Formula & Space group & Functional & Bulk modulus [GPa] \\
\hline
AuInO$_2$ & R-3m, no. 166 & SevenNet-l3i5 (machine-learned potential) & 120 \\